| Crystal | Space group | System | Functional | Separation of the indium–arsenic neighbours most extended by the load when sheared to 0% strain [Å] | Separation of the indium–arsenic neighbours most extended by the load when sheared to 1.4% strain [Å] | Separation of the indium–arsenic neighbours most extended by the load when sheared to 3.5% strain [Å] | Separation of the indium–arsenic neighbours most extended by the load when sheared to 7% strain [Å] | Separation of the indium–arsenic neighbours most extended by the load when sheared to 10.5% strain [Å] | Separation of the indium–arsenic neighbours most extended by the load when sheared to 14% strain [Å] |
|---|---|---|---|---|---|---|---|---|---|
| indium arsenide (InAs) | F-43m | fully relaxed (111)[11-2] shear deformation | r²SCAN | 2.646 | 2.646 | 2.647 | 2.650 | 2.654 | 2.660 |